Simulation summary

1. K2La2IrO7 (space group R-3c): r2SCAN distance between the nearest iridium and oxygen atoms 1.93 angstrom, distance between the nearest lanthanum and oxygen atoms 2.25 angstrom, distance between the nearest potassium and oxygen atoms 2.68 angstrom
2. ZnN4H8Cl2 (space group C2/m): r²SCAN+rVV10 energy offset between the first and second valence bands 0.30 eV